DFT results

The Fe$_\text{Ti}$ defect in rutile (titanium(IV) oxide) (charge -1, spin 5/2, about D2h symmetry, nucleus: Ti with 6 O at 1.90 to 2.05 Å, 3.51 Å from the atom with the most spin, mean of 4 alike) was studied in PBEsol on HSE06 geometries (remark: not checked against measurements), where its quadrupole coupling constant eQV_zz/h for titanium-47 equals -12.7 MHz.